Compound; Space group; System; Theory; Remark; Substitution energy [eV]
orthorhombic AsNV3; Cmcm, No. 63; O_N, 1 in 6; HSE06; -; -0.93
6R-S2Ta; -; Lu_Ta (site 1 of 2), 1 in 8; rVV10; -; -1.40
orthorhombic AlGa4N5; Imm2, No. 44; C_N (next to 4 Ga), 1 in 25; PBEsol; -; 3.74
chalcopyrite As2MgSi; I-42d, No. 122; Co_Si, 1 in 10; r2SCAN; -; 2.00
Ag5Cu2; R-3m; Zn substituting for Ag (site 1 of 3), 1 in 20; PBEsol; doubtful; -0.27
tetragonal Ca2LiNTe; P4/mmm, No. 123; Co_Li, 1 in 6; PBEsol; doubtful; 1.43
orthorhombic AlCa2Cu4Ge3; C222, No. 21; Au_Cu (site 3 of 3), 1 in 12; PET-OMat-S (machine-learned potential); -; -0.49
monoclinic CdO3SnZn; P21/m, No. 11; Li_Zn, 1 in 4; BLYP+D3; -; -0.56